Task: estimate the harmonic transition-state theory on RPBE//rev-vdW-DF2 result for the elementary step CH₂CH₂OH* + * → CH₂CHOH* + H* on Mo(110).
Answer: 200 °C forward rate constant, log10(k/s⁻¹) 10.3, 300 °C forward rate constant, log10(k/s⁻¹) 10.7, 400 °C forward rate constant, log10(k/s⁻¹) 11.0 and common logarithm of the rate constant of the back reaction in s⁻¹ per site, at 300 °C and unit coverages 5.9

Task: estimate the harmonic transition-state theory on optB88-vdW//rev-vdW-DF2 result for breakdown of CH₃NC(C)O already adsorbed on ruthenium (10-11) into CH₃NCO* and adsorbed C (remark: the same calculation in rev-vdW-DF2 missed its lab check on barriers).
Answer: 200 °C forward rate constant, log10(k/s⁻¹) 6.3, 300 °C forward rate constant, log10(k/s⁻¹) 7.5, 400 °C forward rate constant, log10(k/s⁻¹) 8.4 and common logarithm of the rate constant of the back reaction in s⁻¹ per site, at 300 °C and unit coverages 1.3

Q: What does harmonic transition-state theory on r²SCAN+rVV10//rev-vdW-DF2 give for F atom transfer from adsorbed Al(CH₃)ClF to the Al-terminated RuAl(100) surface, leaving Al(CH₃)Cl* (remark: the same calculation in rev-vdW-DF2 missed its lab check on barriers)?
A: The 200 °C forward rate constant, log10(k/s⁻¹) is 0.6, the 300 °C forward rate constant, log10(k/s⁻¹) is 2.9, the 400 °C forward rate constant, log10(k/s⁻¹) is 4.4, the common logarithm of the rate constant of the back reaction in s⁻¹ per site, at 300 °C and unit coverages is 10.2 and the log10 of the reaction probability per incident gas molecule at 300 °C is 0.0.

Q: What does harmonic transition-state theory on r²SCAN+rVV10//rev-vdW-DF2 give for NH₃* → NH₂* + H* on Ir(111) at a MeCp precoverage of 1.2 nm⁻² (simulation cell of 1.61 nm² in the surface plane) (remark: the same calculation in rev-vdW-DF2 missed its lab check on clean surfaces' barriers)?
A: The 200 °C forward rate constant, log10(k/s⁻¹) is 0.5, the 300 °C forward rate constant, log10(k/s⁻¹) is 2.6, the 400 °C forward rate constant, log10(k/s⁻¹) is 4.1 and the common logarithm of the rate constant of the back reaction in s⁻¹ per site, at 300 °C and unit coverages is 5.4.